Computed values

Calculations on a neutral O vacancy (5-fold site) in NaMgBO3 in C2/c (36-atom cell) with HSE06 yield a computed largest E_g near the Fermi energy of 4.008 eV and a computed occupied-unoccupied gap of 4.008 eV. With PBEsol, we obtain for NaSbSeTe in R3m, No. 160 (remark: doubtful) a mean electronic dielectric constant ε_∞ of 14.38 and a zero-frequency electronic refractive index (directional average) of 3.792. Calculations on Br₆Cs₂Se(111) surface in Fm-3m, No. 225 (12.3 Å thick) with LDA yield an EA of 4.48 eV. With r2SCAN, we obtain for Heusler Co₂MnSi(110) surface in Fm-3m, No. 225 (5.9 Å thick) a magnetic moment per atom of 1.36 μB/atom. With PET-OMat-S (machine-learned potential), we obtain for AlMo₂N₃ in R32, No. 155 an E_form of -0.51 eV/atom. With r2SCAN, we obtain for AsF₆K(11-20) surface in R-3, No. 148 (3.7 Å thick) a valence band maximum below the vacuum level of 9.89 eV. Calculations on a 2D form of MgO₂Pb in P4mm, No. 99 (thickness of 2 layers) with r2SCAN+rVV10 (remark: doubtful: the cell may not be fully relaxed) yield an EA of 2.09 eV. Experimentally, bulk BiGeSbTe4 (trigonal, R-3m) has a band gap of 0.2 eV. With LDA, we obtain for a 2D form of BiGeSbTe₄ in R3m, No. 160 (thickness of 2 layers) a computed bandgap energy of 0.46 eV.